Computed values

Si(001) surface with a 2×1 surface unit cell and Br termination, reaction H(g) + Br* → HBr(g) (abstraction by a radical) at a surface Si atom, 2.36 nm² slab cell
functional: HSE06-D3(BJ)//r2SCAN+rVV10 with a ωB97M-V cluster correction
remark: not checked against measurements
pre-reaction adsorption energy, negative when bound: 0.00 eV
reaction energy from separated reactants to separated products: -0.23 eV
reaction energy from separated reactants to adsorbed products, before desorption: -0.54 eV
product desorption energy: 0.31 eV